| formula | case | functional | remark | surface reaction barrier from the adsorbed reactant, E_act [eV] | ΔE‡ measured from the infinitely separated reactants [eV] | reverse barrier from the adsorbed products [eV] |
|---|---|---|---|---|---|---|
| α-cristobalite SiO2(101) with 4.9 single silanols per nm² | reaction O-Cu(acac)* + H2O → O-Cu(OH)* + Hacac (co-reactant's ligand exchange; following O-H* + Cu(acac)2 → O-Cu(acac)* + Hacac; the grafted Cu is bonded to one O of the surface), 1.63 nm² cell | ωB97M-V//r2SCAN+rVV10 with a CCSD(T) cluster correction | r2SCAN+rVV10 missed its lab check on barriers; a higher saddle may lie on the way; the saddle may be that of another motion | 1.27 | 0.27 | 0.06 |